SrTeO3 (No. 14), (100) surface plane, top layer O, then Te | r2SCAN | E_surf: 0.21 J/m2
Ba2MnB6O12 (R-3), (0001) surface, ending in Ba over B3O6, from the bulk band edges | HSE06 | electron affinity (EA): -0.48 eV
NpI3 (No. 63), (041) surface plane, top layer I, then I, I, Np and I, from the bulk band edges | HSE06 | electron affinity (EA): 3.86 eV
LaCo3Ga2 (No. 191), (10-10) surface plane, top layer 2 Co, then 2 Ga and, on the other side, top layer LaCoGa2, then 2 Co | r2SCAN | mean surface excess energy per unit area: 1.47 J/m2 | mean tensile surface stress averaged over in-plane directions: 0.6 N/m
Ba9Nb10O30 (No. 2), (001) surface plane, top layer Nb5O10, then Ba5O5 and, on the other side, top layer Ba4O5, then Nb5O10 | r2SCAN | mean surface excess energy per unit area: 1.14 J/m2 | mean tensile surface stress averaged over in-plane directions: 1.8 N/m
GaRuF6 (No. 148), (10-14) surface plane, top layer F, then F and GaRuF2 | r2SCAN | atom-projected moment m of the Ru atoms closest to the surface: 1.62 μB
ZrPdGe (No. 62), neutral palladium vacancy (V_Pd), Pd-rich | r2SCAN | unrelaxed formation energy E_f: 2.30 eV | ΔM_net: 0.0 μB
LaCuOS (No. 129), oxygen vacancy (V_O), under the most favorable growth conditions for the defect | r2SCAN with HSE06 band edges (remark: further charges may be stable) | formation energy (EF = Eg/2): 2.70 eV
Li4Sr3Si2N6 (No. 12), (11-1) surface plane, top layer Li, then LiSrN | r2SCAN | vertical relaxation of surface lithium (negative towards the centre of the slab): -0.02 Å
Ni2Ge(BO3)2 (No. 148), (01-15) surface plane, top layer O, then NiBO2, from the bulk band edges | r2SCAN+U+rVV10 | E_vac − E_VBM: 5.84 eV
CaFeO2Cl (No. 12), (001) surface plane, top layer Cl, then Ca | r2SCAN+U | vertical relaxation of surface chlorine (negative towards the centre of the slab): 0.11 Å
Ba3Hf2TiO9 (No. 164), (01-11) surface plane, top layer Hf2TiO6, then Ba3O3, from the bulk band edges | r2SCAN | E_vac − E_VBM: 6.25 eV
Cu2UO2(PO4)2 (No. 12), neutral copper vacancy (V_Cu), Cu-rich | r2SCAN | unrelaxed formation energy E_f: 4.81 eV | ΔM_net: 1 μB
Sr5Ga6O14 (No. 14) | r2SCAN | atomic volume: 14.5 Å³/atom
devitrite (Na2Ca3Si6O16), oxygen vacancy (V_O), 2i site at (0.28, 1.0, 0.98), under the growth conditions most favorable for the defect | r2SCAN with HSE06 band edges (remark: further charges may be stable) | formation energy at the VBM for charge state +2: -5.07 eV | formation energy at the VBM for charge state 0: 0.99 eV
K2AuP (Cmcm), Tm on Au's site, in the growth that favours it most | r2SCAN+rVV10 with HSE06 band edges | formation energy at the VBM for charge state +2: 1.72 eV | formation energy at the VBM for charge state +1: 1.86 eV | formation energy at the VBM for charge state 0: 2.70 eV | formation energy at the VBM for charge state -1: 4.52 eV
ordered Ga0.5Al0.5O (No. 166), (10-11) surface plane, top layer half a plane of Ga, then O | r2SCAN | isotropic surface stress f (tensile positive): 1.0 N/m
ScTe3 (No. 11) | r2SCAN+rVV10 | centre-to-centre layer separation in the crystal: 10.64 Å | d_min (interlayer, atom to atom): 4.19 Å
2H-MoSe2, iron replacing molybdenum (Fe_Mo), under the most favorable growth conditions for the defect | r2SCAN+rVV10 with HSE06 band edges (remark: The perfect crystal gains by a distortion that a defect or a carrier set off in another calculation, so it is probably unstable at 0 K, and these numbers are for the undistorted form) | formation energy (EF = Eg/2): 1.61 eV
8H-SiC | r2SCAN | calculated bandgap energy: 2.13 eV [lab value: band gap = 2.86 eV (8H, indirect, exciton gap)]
Sc3Cu4Ge4 (No. 71), (001) surface plane, top layer half a plane of Sc, then ScGe2 | r2SCAN | electron work function: 2.89 eV
GaTi3N2 (P63/mmc), (10-11) surface, ending in Ga (out of GaN) over Ti, Ti, N (out of GaN), Ti, N, GaN and Ti | r2SCAN | electron work function: 3.67 eV
AlTiO3 (No. 1), (001) surface plane, top layer Ti, then 3 O | r2SCAN+U | mean surface excess energy per unit area: 1.26 J/m2 | mean tensile surface stress averaged over in-plane directions: -0.4 N/m
Mg3Ta2O8 (No. 64), neutral oxygen vacancy (V_O), 16g (0.24, 0.12, 0.49), oxygen-rich growth | r2SCAN | defect formation enthalpy ΔHf: 6.28 eV